Formula	Space group	Method	Result	measured
1T-WS2	P-3m1	HISS+SOC	calculated energy band gap 0.00 eV	WS2 (phase not stated): band gap = 1.4 eV (n-type, approximate value)
rhombohedral Ga3Al2AsSb4	No. 160	DFT-PBEsol	density of electronic states g(E) within roughly 0.2 eV on either side of the Fermi level 0.039 states/eV per atom	-